Computed values

Calculations on LuSc2S4 [C2/m] with r²SCAN yield a heat of formation of -2.3 eV atom⁻¹.